First-principles data

compound	symmetry	system	method	result	experimental value
GaAl3As2Bi2	P3m1	-	PET-MAD-S 1.6 (machine-learned potential)	shear modulus (Hill average) 29.25 GPa; Young's modulus (Hill average) 74.02 GPa; elastic constant C11 90.49 GPa; elastic constant C12 35.30 GPa; elastic constant C13 26.13 GPa; elastic constant C33 118.1 GPa	-
LiAlSn2O6	R3	-	GGA-PBEsol	shear modulus (Hill average) 89.82 GPa; Young's modulus (Hill average) 222.4 GPa; elastic constant C11 283.6 GPa; elastic constant C12 101.6 GPa; elastic constant C13 69.95 GPa; elastic constant C33 233.7 GPa	-
Ag2SrBaPAs	Imm2	-	PET-OMat-S (machine-learned potential)	shear modulus (Hill average) 29.19 GPa; Young's modulus (Hill average) 73.14 GPa; highest zone-centre vibration of the computed cell 247.1 cm⁻¹; energy of mixing from Sr2Ag2PAs and Ba2Ag2PAs in the P-6m2 structure 8.280 meV/atom; Poisson's ratio (Hill average) 0.253; longitudinal speed of sound in a polycrystal 3.910 km/s	-
AlN	P42/mnm	-	r²SCAN	shear modulus (Hill average) 108.2 GPa; Young's modulus (Hill average) 275.0 GPa; elastic constant C11 284.1 GPa; elastic constant C12 152.4 GPa; elastic constant C13 129.2 GPa	AlN (P63mc): shear modulus = 131 GPa (ceramic, average over several tests, plate impact tests), Young's modulus = 350 GPa (typical value)
AuRb2I	Cmcm	-	PET-MAD-S 1.6 (machine-learned potential)	shear modulus (Hill average) 6.90 GPa; Young's modulus (Hill average) 17.11 GPa; Poisson's ratio (Hill average) 0.241; longitudinal speed of sound in a polycrystal 2.065 km/s; transverse speed of sound in a polycrystal 1.207 km/s; elastic Debye temperature 113.4 K	-
Pt3Cd2Si	R-3m	-	HSE	shear modulus (Hill average) 61.91 GPa; Young's modulus (Hill average) 165.7 GPa; elastic constant C11 263.6 GPa; elastic constant C12 115.8 GPa; elastic constant C13 116.0 GPa; elastic constant C33 322.5 GPa	-
SnSi2P3	P1	-	rVV10	shear modulus (Hill average) 24.52 GPa; Young's modulus (Hill average) 60.72 GPa; highest zone-centre vibration of the computed cell 486.4 cm⁻¹; energy of mixing from SnP and SiP in the R3m structure 25.43 meV/atom; Poisson's ratio (Hill average) 0.238	-
Bi3Ca4Au4Sb	P-43m	-	PET-MAD-S 1.6 (machine-learned potential)	shear modulus (Hill average) 26.46 GPa; Young's modulus (Hill average) 68.56 GPa; highest zone-centre vibration of the computed cell 195.6 cm⁻¹; energy of mixing from AuCaBi and AuCaSb in the F-43m structure 0.984 meV/atom; Poisson's ratio (Hill average) 0.295; longitudinal speed of sound in a polycrystal 3.251 km/s	-
Al4Cu	R-3m	-	PET-OMat-S (machine-learned potential)	shear modulus (Hill average) 27.33 GPa; Young's modulus (Hill average) 74.30 GPa; elastic constant C11 117.5 GPa; elastic constant C12 60.41 GPa; elastic constant C13 77.12 GPa; elastic constant C33 138.9 GPa	-
Ti2MgCaO6	R3	-	PET-OMAD-S (machine-learned potential)	shear modulus (Hill average) 79.03 GPa; Young's modulus (Hill average) 202.5 GPa; highest zone-centre vibration of the computed cell 725.8 cm⁻¹; energy of mixing from MgTiO3 and CaTiO3 in the R-3 structure 5.978 meV/atom; Poisson's ratio (Hill average) 0.281; longitudinal speed of sound in a polycrystal 8.185 km/s	-
Zn4CdS3Te2	Imm2	-	Stillinger-Weber (force field)	shear modulus (Hill average) 28.44 GPa; Young's modulus (Hill average) 76.33 GPa; Poisson's ratio (Hill average) 0.342; longitudinal speed of sound in a polycrystal 4.872 km/s; transverse speed of sound in a polycrystal 2.389 km/s; elastic Debye temperature 276.3 K	-
AgAu2W	P4/mmm	-	PET-MAD-S 1.6 (machine-learned potential)	shear modulus (Hill average) 40.68 GPa; Young's modulus (Hill average) 111.4 GPa; elastic constant C11 214.7 GPa; elastic constant C12 91.09 GPa; elastic constant C13 122.1 GPa; elastic constant C33 180.5 GPa	-
Al2GaAs3	Immm	-	GFN1-xTB (tight binding)	shear modulus (Hill average) 27.75 GPa; Young's modulus (Hill average) 74.75 GPa; Poisson's ratio (Hill average) 0.347; longitudinal speed of sound in a polycrystal 4.629 km/s; transverse speed of sound in a polycrystal 2.243 km/s; elastic Debye temperature 289.2 K	-
ordered Zr4Al0.5In0.5	P4/m	-	MACE-MPA-0 (machine-learned potential)	shear modulus (Hill average) 35.73 GPa; Young's modulus (Hill average) 95.31 GPa; highest zone-centre vibration of the computed cell 191.4 cm⁻¹; energy of mixing from Zr4Al and Zr4In in the I4/m structure -5.725 meV/atom; Poisson's ratio (Hill average) 0.334; longitudinal speed of sound in a polycrystal 4.655 km/s	-
TaNbRu2	Imma	-	PET-OMAD-S (machine-learned potential)	shear modulus (Hill average) 56.32 GPa; Young's modulus (Hill average) 157.0 GPa; highest zone-centre vibration of the computed cell 226.3 cm⁻¹; energy of mixing from TaRu and NbRu in the Cmmm structure 0.109 meV/atom; Poisson's ratio (Hill average) 0.394; longitudinal speed of sound in a polycrystal 5.012 km/s	-
ZrBa2Li2SeS4	C2/m	-	PET-OMat-S (machine-learned potential)	shear modulus (Hill average) 25.47 GPa; Young's modulus (Hill average) 62.94 GPa; highest zone-centre vibration of the computed cell 393.3 cm⁻¹; energy of mixing from Li2Ba2ZrS5 and Li2Ba2ZrSe5 in the C2/m structure 4.126 meV/atom; Poisson's ratio (Hill average) 0.235; longitudinal speed of sound in a polycrystal 4.335 km/s	-
K3H2Cl	P-3m1	-	GGA-PBEsol	shear modulus (Hill average) 9.92 GPa; Young's modulus (Hill average) 24.42 GPa; elastic constant C11 26.82 GPa; elastic constant C12 8.82 GPa; elastic constant C13 9.55 GPa	-
In2CdGeSb4	I-42m	-	SG4	shear modulus (Hill average) 19.61 GPa; Young's modulus (Hill average) 51.41 GPa; elastic constant C11 63.50 GPa; elastic constant C12 36.07 GPa; elastic constant C13 36.91 GPa; elastic constant C33 61.58 GPa	-
SnInAg8Au2	Cm	-	PET-OMat-S (machine-learned potential)	shear modulus (Hill average) 19.74 GPa; Young's modulus (Hill average) 54.70 GPa; highest zone-centre vibration of the computed cell 162.3 cm⁻¹; energy of mixing from AuAg4Sn and AuAg4In in the Amm2 structure 1.776 meV/atom; Poisson's ratio (Hill average) 0.385; longitudinal speed of sound in a polycrystal 3.114 km/s	-
HfZr3Nb4N4	I4mm	-	MACE-MPA-0 (machine-learned potential)	shear modulus (Hill average) 92.98 GPa; Young's modulus (Hill average) 245.5 GPa; elastic constant C11 394.1 GPa; elastic constant C12 140.9 GPa; elastic constant C13 142.8 GPa; elastic constant C33 407.6 GPa	-
RbCs3Fr2H6	Cm	-	PET-MAD-S 1.6 (machine-learned potential)	shear modulus (Hill average) 8.42 GPa; Young's modulus (Hill average) 20.08 GPa; Poisson's ratio (Hill average) 0.192; longitudinal speed of sound in a polycrystal 2.332 km/s; transverse speed of sound in a polycrystal 1.440 km/s; elastic Debye temperature 149.1 K	-
B3 MgSe	-	pressure: 0.5 GPa	PET-OMAD-S (machine-learned potential)	shear modulus (Hill average) 11.18 GPa; Young's modulus (Hill average) 31.05 GPa; elastic constant C11 54.44 GPa; elastic constant C12 42.62 GPa; elastic constant C44 17.10 GPa; Poisson's ratio (Hill average) 0.389	-
Ta2PtCu3	R-3m	-	EAM (force field)	shear modulus (Hill average) 53.13 GPa; Young's modulus (Hill average) 144.2 GPa; elastic constant C11 248.1 GPa; elastic constant C12 143.8 GPa; elastic constant C13 120.2 GPa; elastic constant C33 250.9 GPa	-
B4PAs2Sb	Pmm2	-	PET-OMat-S (machine-learned potential)	shear modulus (Hill average) 108.8 GPa; Young's modulus (Hill average) 252.1 GPa; Poisson's ratio (Hill average) 0.159; Vickers hardness (empirical estimate) 16.42 GPa; longitudinal speed of sound in a polycrystal 7.338 km/s; transverse speed of sound in a polycrystal 4.673 km/s	-
NaKPdH2	I4mm	-	GGA-PBEsol	shear modulus (Hill average) 10.82 GPa; Young's modulus (Hill average) 27.35 GPa; elastic constant C11 37.86 GPa; elastic constant C12 19.15 GPa; elastic constant C13 10.20 GPa; elastic constant C33 25.67 GPa	-
RhNaTl2F6	Fm-3m	-	PET-OMAD-S (machine-learned potential)	shear modulus (Hill average) 18.04 GPa; Young's modulus (Hill average) 47.99 GPa; elastic constant C11 85.24 GPa; elastic constant C12 27.81 GPa; elastic constant C44 13.10 GPa; Poisson's ratio (Hill average) 0.330	-
GaAl3TeSe2S	Pm	-	PET-MAD-S 1.6+D3(BJ) (machine-learned potential)	shear modulus (Hill average) 19.85 GPa; Young's modulus (Hill average) 49.29 GPa; highest zone-centre vibration of the computed cell 441.7 cm⁻¹; energy of mixing from Ga4TeSe2S and Al4TeSe2S in the Pm structure -15.85 meV/atom; Poisson's ratio (Hill average) 0.242	-
AlAuPd2	P4/mmm	-	PET-OMat-S (machine-learned potential)	shear modulus (Hill average) 46.46 GPa; Young's modulus (Hill average) 126.0 GPa; elastic constant C11 191.9 GPa; elastic constant C12 115.1 GPa; elastic constant C13 126.6 GPa; elastic constant C33 192.3 GPa	-
Sr2BaBPO3	P6_3mc	-	GGA-PBEsol	shear modulus (Hill average) 34.65 GPa; Young's modulus (Hill average) 85.68 GPa; highest zone-centre vibration of the computed cell 1233 cm⁻¹; energy of mixing from Sr3BPO3 and Ba3BPO3 in the P63/mmc structure -3.372 meV/atom; Poisson's ratio (Hill average) 0.236; longitudinal speed of sound in a polycrystal 4.839 km/s	-
ZrHf2N	C2	-	PET-OMat-S (machine-learned potential)	shear modulus (Hill average) 72.12 GPa; Young's modulus (Hill average) 184.7 GPa; highest zone-centre vibration of the computed cell 521.7 cm⁻¹; energy of mixing from Hf3N and Zr3N in the P6322 structure -1.588 meV/atom; Poisson's ratio (Hill average) 0.281; longitudinal speed of sound in a polycrystal 4.674 km/s	-
AuCuBa2O4	C2/m	-	SevenNet-l3i5 (machine-learned potential)	shear modulus (Hill average) 21.35 GPa; Young's modulus (Hill average) 58.32 GPa; Poisson's ratio (Hill average) 0.366; longitudinal speed of sound in a polycrystal 3.835 km/s; transverse speed of sound in a polycrystal 1.765 km/s; elastic Debye temperature 225.3 K	-
NiCu2Ag	P2/m	-	EAM (force field)	shear modulus (Hill average) 21.00 GPa; Young's modulus (Hill average) 59.35 GPa; highest zone-centre vibration of the computed cell 255.7 cm⁻¹; energy of mixing from NiCu3 and NiAg3 in the R-3m structure 70.93 meV/atom; Poisson's ratio (Hill average) 0.413; longitudinal speed of sound in a polycrystal 3.947 km/s	-